First-principles data

Within CCSD(T) with measured sublimation enthalpies, the reaction RuCp2(g) + 5 N2H4(g) → Ru(s) + 10 HCN(g) + 10 H2(g) is found to have a reaction enthalpy at 298 K of 6.24 eV.

the overall ALD reaction MoBr₄(g) + 2 Al(CH₃)₃(g) → Mo(s) + 2 Al(CH₃)Br₂(g) + 2 C₂H₆(g) was studied in ωB97M(2) with measured sublimation enthalpies (remark: the same calculation in ωB97M-V missed its lab check), where its reaction enthalpy at 298 K equals -5.37 eV.

the reaction Ir(acac)(CO)2(g) + 3 (CH3)2NNH2(g) → Ir(s) + 3 CH3NCH2(g) + 3 HCN(g) + 4 CO(g) + 13/2 H2(g) (acac: acetylacetonate) was studied in ωB97M-V with measured sublimation enthalpies (remark: this method missed its lab check), where its reaction enthalpy at 298 K equals 6.93 eV.

Within ωB97M(2) with measured sublimation enthalpies, the reaction 1/2 [RhCl(CO)2]2(g) + 1/10 Si2H6(g) → Rh(s) + 1/5 SiCl2(g) + 2 CO(g) + 3/5 HCl(g) (remark: the same calculation in ωB97M-V missed its lab check) is found to have a reaction enthalpy at 298 K of 1.06 eV.